Compound, Symmetry, Case, experiment, Method, Calculated band gap [eV]
Cs2F4Sn, "Fmm2, No. 42", -, -, DD-r2SCANH with spin-orbit coupling, 6.38
Ag2AlLaS4, "I-42m, No. 121", -, -, r2SCAN, 0.76
BP, "R3m, No. 160", -, BP (F-43m): band gap = 2.0 eV (298 K), HSE06, 1.99
PSbSe3, "P3, No. 143", -, -, r2SCAN, 1.06
Zr3Sn, Pm-3m, -, "Zr3Sn (A15, Pm-3n): band gap = 0 eV (a metal, no gap)", r2SCAN, 0.00
S4Se2Ti3, "C2/m, No. 12", -, -, HSE06, 0.46
CuGaTe2, "C222, No. 21", -, "CuGaTe2 (chalcopyrite, I-42d): band gap = 1.23 eV", HSE06, 1.15
CCaN2, "R-3m, No. 166", -, -, r2SCAN+rVV10, 3.92
AuCdCsSe2, "Cmme, No. 67", -, -, HSE06, 2.73
As2CaCd2, "P-3m1, No. 164", -, -, HSE06, 1.02
Ni3P, "R3, No. 146", -, "Ni3P (I-4): band gap = 0 eV (a metal, no gap)", r2SCAN, 0.00
LiNaTe, "P4/nmm, No. 129", start: r²SCAN, -, GW (G₀W₀@r2SCAN), 4.16